rev-vdW-DF2 gives N2O on the Ru(0001) surface at a p-cymene precoverage of 0.6 molecules nm⁻² (1.59 nm² cell, cymene: p-cymene) a d_min(N–Ru), adsorbate N to surface Ru of 1.99 Å, a d_min(O–Ru), adsorbate O to surface Ru of 2.09 Å, an intramolecular N–N bond length of the adsorbed species of 1.38 Å and a N–O bond distance in the adsorbate of 1.38 Å.